DFT results

Q: What does GW (G₀W₀@PBE) give for AgCl2Li in R-3m?
A: The calculated band gap is 4.4 eV.

Q: What does HSE06@PBE give for wurtzite zinc oxide (+1% uniaxial strain parallel to [0001])?
A: The calculated band gap is 2.4 eV.
In the lab, unstrained ZnO (wurtzite, P63mc) shows a band gap of 3.37 eV (bulk).

Q: What does r²SCAN give for A-type yttrium oxide?
A: The calculated band gap is 4.7 eV.
In the lab, Y2O3 (cubic, Ia-3) shows a band gap of 5.6 eV.

Q: What does r²SCAN give for a sheet of SSeSn (uniaxial ε = -1.2% along the shortest lattice translation)?
A: The calculated band gap is 1.2 eV.

Q: What does rSCAN give for LiPt6Pd in P4/mmm (-2% uniaxial strain along [001])?
A: The calculated band gap is 0.0 eV.

Task: estimate the r²SCAN result for NiSi4Ti in Amm2 (under 2 GPa).
Answer: calculated band gap 0.0 eV

Task: estimate the GGA-PBEsol result for Hf2InZr3 in P-6m2.
Answer: calculated band gap 0.0 eV

Q: What does GGA-PBEsol give for Al2BiO6Y in P-3m1?
A: The calculated band gap is 1.8 eV.

Q: What does GW (G₀W₀@PBE) give for LaAsO4 (lanthanum arsenate) in I41/amd (under 16 GPa)?
A: The calculated band gap is 6.9 eV.

Q: What does GGA-PBEsol give for wurtzite AlN in P63mc?
A: The calculated band gap is 4.1 eV.
Experiment gives AlN (P63mc) a band gap of 6.2 eV (wurtzite, 300 K, direct).

Q: What does RPBE give for CoCuGe2La in I-4m2?
A: The calculated band gap is 0.0 eV.

Task: estimate the HSE06@PBE result for WSi3O8 in C2 (remark: doubtful: a missing or small moment may come from starting with too little spin, or none).
Answer: calculated band gap 2.7 eV

Q: What does r²SCAN+rVV10 give for γ-germanium telluride (-1% equibiaxial strain in (001))?
A: The calculated band gap is 0.2 eV.
As measured, unstrained GeTe (R3m) has an optical gap of 0.8 eV (crystalline, approximate absorption edge, probably Burstein-shifted above the true gap).

Q: What does PBE+D3(BJ) give for H2HgO4Sn in Pmc21 (+1% equibiaxial strain in (001))?
A: The calculated band gap is 0.4 eV.

Q: What does GGA-PBEsol give for CuInO6Sn2 in Pmm2 (+1.2% uniaxial strain parallel to [001])?
A: The calculated band gap is 0.0 eV.

Q: What does HSEsol give for rock-salt HfN in Fm-3m?
A: The calculated band gap is 0.0 eV.
Experiment gives HfN (Fm-3m) a band gap of 0 eV (a metal, no gap).